Simulation summary

GeHfO4 (space group C2221, #20) by hybrid DFT (HSE06) (remark: doubtful) -> hole effective mass mh* harmonically averaged over directions 2.653 m_0
Ba2GaTaO6 (space group Fm-3m, #225) by optB88-vdW (remark: doubtful) -> hole effective mass mh* harmonically averaged over directions 1.325 m_0
In2GaAlSb2P2 (space group P1, #1) by WC -> hole effective mass mh* harmonically averaged over directions 0.093 m_0
ZrGe2O6 (space group P-31m, #162) by mTASK -> hole effective mass mh* harmonically averaged over directions 1.890 m_0
InB4N3P2 (space group Imm2) by DFT (r2SCAN) -> hole effective mass mh* harmonically averaged over directions 0.449 m_0
NaAgAl2S2Te2 (space group C2, #5) by DFT (PBEsol) (remark: doubtful) -> hole effective mass mh* harmonically averaged over directions 0.442 m_0
LiCdAs (space group P63mc, #186) by DFT (r2SCAN) (remark: doubtful: the gap is so narrow that the bands may be inverted) -> hole effective mass mh* harmonically averaged over directions 0.114 m_0
Ga2SiTe (space group I-42d, #122) by DFT-LDA -> hole effective mass mh* harmonically averaged over directions 0.118 m_0
InGa2Al3P6 (space group Pmm2, #25) by DFT (r2SCAN) -> hole effective mass mh* harmonically averaged over directions 0.383 m_0
Sr2ScNbO6 (space group C2/m, #12) by DFT (PBEsol) (remark: doubtful) -> hole effective mass mh* harmonically averaged over directions 2.218 m_0
Li3LuAs2 (space group P-3m1) by DFT (r2SCAN) -> hole effective mass mh* harmonically averaged over directions 0.274 m_0
CaAgSI (space group R-3m, #166) by SCAN -> hole effective mass mh* harmonically averaged over directions 1.275 m_0